* alpha-quartz SiO2 (P3221), Al on Si's site next to Ge on Si's site, net spin 1 μB at charge 0 and 0 μB at charge -1: HISS (remark: such values missed their lab check) emission FWHM at 0 K for electron capture in charge state 0 0.74 eV
* HfZrO₄ (Pc), N substituting for O, 2Hf+2Zr-coordinated O site (mean 2.19 Å), net spin polarization 1 μB in the +6 charge state and 0 μB in the +5 charge state: DFT-r2SCAN (remark: it has rearranged away from the named sites; one charge is never the lowest (negative U); an unsure charge correction; one charge would lose its carrier to a band; a lower structure may be missing; such values missed their lab check) emission FWHM at 0 K for electron capture in charge state +6 0.51 eV
* monoclinic HfO₂, Y substituting for Hf neighboring an O vacancy defect, O site type: 3 × Hf at mean 2.08 Å, spin polarization 1 μB at q = 0 and 0 μB at q = -1: DFT-HSE06 (remark: the host also self-traps holes; such values missed their lab check) emission FWHM at 0 K for hole capture in charge state -1 0.48 eV
* zinc-blende GaAs (F4̄3m), N substituting for As neighboring an As vacancy defect, total magnetic moment 0 μB for q = +3 and 1 μB for q = +2: DD-r2SCAN (remark: one charge is never the lowest (negative U); such values missed their lab check) emission FWHM at 0 K for electron capture in charge state +3 0.12 eV
* rutile GeO₂, Pt substituting for Ge, total magnetic moment 1 μB for q = +1 and 0 μB for q = 0: DD-r2SCAN (remark: such values missed their lab check) emission FWHM at 0 K for electron capture in charge state +1 0.59 eV
* diamond cubic Si (Fd3̄m), Pt at a substitutional site neighboring a C interstitial, M_tot = 1 μ_B at q = +1, M_tot = 0 μ_B at q = 0, metastable state at q = 0: DFT-HSE06 (remark: the same atoms are lower as another defect; a lower electronic state was found; such values missed their lab check) emission FWHM at 0 K for electron capture in charge state +1 0.11 eV, emission FWHM at 0 K for hole capture in charge state 0 0.11 eV
* tetragonal rutile SnO₂, C substituting for O, total magnetic moment 0 μB for q = 0 and 1 μB for q = -1: DFT-HSE06 (remark: one charge is never the lowest (negative U); a lower electronic state was found; such values missed their lab check) emission FWHM at 0 K for hole capture in charge state -1 0.47 eV
* cubic Sc₂O₃ (Ia3̄), Sc vacancy defect, Sc site type: 6 × O at mean 2.12 Å, spin polarization 1 μB at q = 0 and 0 μB at q = -1: HISS (remark: one charge is never the lowest (negative U); such values missed their lab check) emission FWHM at 0 K for electron capture in charge state 0 0.72 eV